HSE06 predicts that iron interstitial migration in magnesium oxide (path: the lowest for long-range travel, charge +2) (remark: not checked against measurements) has a migration energy of 0.26 eV.

r2SCAN gives antimony diffusion by exchange with a vacancy in tungsten (Pm-3n, cubic) (occupying the W lattice site, associated with a missing W atom) (remark: not checked against measurements) a 3D migration barrier of 3.64 eV, a highest transition-state energy among the impurity hops, referenced to the ground-state impurity–vacancy complex of 1.43 eV and an Eb(solute–vacancy), with Eb > 0 for attraction of 1.12 eV.

optB86b-vdW on r2SCAN geometries predicts that platinum diffusion by exchange with a vacancy in iridium monosilicide (Pnma, orthorhombic) (Ir-substitutional, in a pair with V_Ir, axes chosen so that c > a > b) (remark: not checked against measurements; an upper bound; activation energies built on it missed their lab check) has a migration energy along [010] of 2.78 eV, an upper bound on the barrier to 3D long-range migration, Em of 2.90 eV and a highest transition-state energy among the impurity hops, referenced to the ground-state impurity–vacancy complex of 2.62 eV.

PBEsol on r2SCAN geometries predicts that cadmium diffusion by exchange with a vacancy in titanium silicon carbide (P63/mmc, hexagonal) (occupying the Si lattice site, associated with a missing Si atom) (remark: not checked against measurements; activation energies built on it missed their lab check) has an Em in the (001) plane of 0.80 eV and a highest transition-state energy among the impurity hops, referenced to the ground-state impurity–vacancy complex of 0.79 eV.

optB86b-vdW on r2SCAN geometries gives lithium diffusion by exchange with a vacancy in Al1 N1 Ti2 (P63/mmc, hexagonal) (occupying the Al lattice site, associated with a missing Al atom) (remark: not checked against measurements; activation energies built on it missed their lab check) an Em in the (001) plane of 0.77 eV and a highest transition-state energy among the impurity hops, referenced to the ground-state impurity–vacancy complex of 0.67 eV.

RPBE predicts that diffusion of the pair of substitutional Mo and a vacancy on Ti sites along the (011) twin boundary in C54 TiSi2 (with a the shortest axis and c the longest) (remark: not checked against measurements; a path might leave an antisite behind) has a migration barrier along [100] of 4.68 eV, a lowest-direction migration energy relative to bulk of -0.73 eV and a migration barrier in the easiest direction minus the bulk's, plus the segregation energy of -1.06 eV.

RPBE predicts that diffusion of the pair of substitutional Sb and a vacancy on Si sites in bulk C11b WSi2 (remark: not checked against measurements) has an Em of 0.98 eV.

PBEsol predicts that sulfur interstitial migration in cubic yttrium oxide (Ia-3, cubic) (path: the lowest for long-range travel, charge +2) (remark: not checked against measurements) has a migration energy of 1.18 eV, a migration volume (positive if pressure raises the barrier) of -1.2 Å³, a rate of change of the diffusion barrier with equibiaxial tensile strain in the (001) plane, lowest value over orientations of -58 meV/%, a strain derivative of the migration barrier for biaxial strain in the (001) plane (tensile positive), maximum over orientations of 108 meV/%, a lowest (signed) strain coefficient of the migration energy among orientations, under uniaxial tension along [110] of -96 meV/% and a max. dE_m/dε over orientations (uniaxial stress ∥ [110], tensile ε > 0) of 79 meV/%.